Calculated properties

## Al3 Ti4 [P63/m], (0001) facet, 9.0 Å slab
HSE06 hybrid DFT results
density of states within about 0.2 eV of the Fermi level: 0.578 states/eV per atom

## Pt1 Ru4 [P63/mmc]
r2SCAN+rVV10+SOC results
density of states within about 0.2 eV of the Fermi level: 0.932 states/eV per atom

## Al2 C2 Mo1 Nb3 [P3m1], (11-20) facet, 6.1 Å slab
r2SCAN+SOC results
density of states within about 0.2 eV of the Fermi level: 0.612 states/eV per atom

## Sc3BiTe2, (001) film, about 12 Å thick (on the ordered crystal's own axes)
HSE06 hybrid DFT results
density of states within about 0.2 eV of the Fermi level: 0.619 states/eV per atom

## Nb2 Si6 Ta1 [C222], (001) facet, 6.6 Å slab
DFT (PBEsol) results
density of states within about 0.2 eV of the Fermi level: 0.854 states/eV per atom

## Cu1 Rh5 [P4/mmm], (101) facet, 10.4 Å slab
HSEsol results
density of states within about 0.2 eV of the Fermi level: 0.882 states/eV per atom

## N2 Ta1 Y1 [P63/mmc], (11-20) facet, 6.3 Å slab
DFT (PBEsol) results
density of states within about 0.2 eV of the Fermi level: 0.457 states/eV per atom

## CaHf2Ir2 [I4/mmm], (100) surface, 6.6 Å film
EV93 results
density of states within about 0.2 eV of the Fermi level: 0.797 states/eV per atom

## Cu1 In4 Y5 [P4/mmm], (110) facet, 9.9 Å slab
DFT (PBEsol) results
density of states within about 0.2 eV of the Fermi level: 0.785 states/eV per atom

## Au2AgZn, (110) film, about 10 Å thick
DFT (PBEsol) results
remark: doubtful
density of states within about 0.2 eV of the Fermi level: 0.236 states/eV per atom

## P1 Rh3 Y1 [I4mm], (100) facet, 3.9 Å slab
DFT (PBEsol) results
density of states within about 0.2 eV of the Fermi level: 0.595 states/eV per atom

## Au1 Co2 Sc4 [R-3m], (0001) facet, 14.2 Å slab
HSE06 hybrid DFT results
density of states within about 0.2 eV of the Fermi level: 0.463 states/eV per atom

## In1 Nb3 [P4/mmm]
HSE12s results
density of states within about 0.2 eV of the Fermi level: 0.505 states/eV per atom

## Cu2 Ga1 Mg3 Y3 [P-62m], (10-10) facet, 12.9 Å slab
r2SCAN meta-GGA results
density of states within about 0.2 eV of the Fermi level: 0.689 states/eV per atom

## C2 Ga2 Mo3 V1 [P3m1], (11-20) facet, 6.0 Å slab
DFT-LDA results
remark: doubtful: the average over energy may be far from the value at the Fermi level itself, and can even change the other way
density of states within about 0.2 eV of the Fermi level: 0.916 states/eV per atom

## hexagonal perovskite RbCoCl3 [P63/mmc], (11-20) surface, 6.9 Å film
DFT (PBEsol) results
density of states within about 0.2 eV of the Fermi level: 0.849 states/eV per atom
spin polarisation near the Fermi level: -99.30 %
largest spin moment on one atom: 2.446 μB

## Al2 Au1 Ga1 La1 [Imm2]
DFT (PBEsol) results
density of states within about 0.2 eV of the Fermi level: 0.261 states/eV per atom
shear modulus (Hill average): 47.14 GPa
Young's modulus (Hill average): 120.8 GPa
Poisson's ratio (Hill average): 0.281
longitudinal speed of sound in a polycrystal: 4.537 km/s
transverse speed of sound in a polycrystal: 2.503 km/s

## Y4IrAg3 [P4/mmm], (110) surface, 7.4 Å film
r2SCAN+rVV10 results
density of states within about 0.2 eV of the Fermi level: 0.754 states/eV per atom

## Se4 Sn3 [C2/m]
MS-B86bl results
density of states within about 0.2 eV of the Fermi level: 0.394 states/eV per atom

## Pt1 Sc6 Se2 [P-62m], (10-10) facet, 6.5 Å slab
HSE12s results
density of states within about 0.2 eV of the Fermi level: 0.913 states/eV per atom

## Zr2GaN [R3m], (11-20) surface, 4.8 Å film
DFT (PBEsol) results
density of states within about 0.2 eV of the Fermi level: 0.648 states/eV per atom

## Cu1 Mg1 Se4 Zn2 [I-42m]
HSE06 hybrid DFT results
density of states within about 0.2 eV of the Fermi level: 0.537 states/eV per atom

## Au1 Cu1 Ge2 La1 [I-4m2], (100) facet, 4.3 Å slab
DFT (PBEsol) results
density of states within about 0.2 eV of the Fermi level: 0.376 states/eV per atom

## Ni4 Pt1 Sc5 [P4/mmm], (110) facet, 8.9 Å slab
r2SCAN+rVV10 results
remark: doubtful
density of states within about 0.2 eV of the Fermi level: 0.650 states/eV per atom

## AlB2-type ZrB2 [P6/mmm], (10-11) surface, 12.9 Å film
optB88-vdW results
density of states within about 0.2 eV of the Fermi level: 0.222 states/eV per atom

## CoCu2Al2 [I4mm]
r2SCAN meta-GGA results
density of states within about 0.2 eV of the Fermi level: 0.403 states/eV per atom
spin polarisation near the Fermi level: -21.04 %
largest spin moment on one atom: 0.951 μB

## Ni2 Pt1 Zn3 Zr3 [P-62m], (10-10) facet, 18.0 Å slab
HISS results
density of states within about 0.2 eV of the Fermi level: 0.542 states/eV per atom

## CoNi2 [Immm], (001) surface, 3.7 Å film
DFT (PBEsol) results
density of states within about 0.2 eV of the Fermi level: 1.336 states/eV per atom
spin polarisation near the Fermi level: -76.79 %
largest spin moment on one atom: 1.731 μB

## Mn5 Nb6 Ru1 [Immm], (001) facet, 19.4 Å slab
DFT-LDA results
density of states within about 0.2 eV of the Fermi level: 0.599 states/eV per atom

## Ga1 Rh3 [Pm-3m], (111) facet, 13.1 Å slab
r2SCAN meta-GGA results
density of states within about 0.2 eV of the Fermi level: 1.169 states/eV per atom

## BaCaIrGa [R3m], (11-20) surface, 6.5 Å film
r2SCAN meta-GGA results
density of states within about 0.2 eV of the Fermi level: 0.750 states/eV per atom

## Ba1 Ni3 [R-3m], (11-20) facet, 4.1 Å slab
HSE06 hybrid DFT results
density of states within about 0.2 eV of the Fermi level: 0.227 states/eV per atom
spin polarisation near the Fermi level: 17.54 %
largest spin moment on one atom: 1.047 μB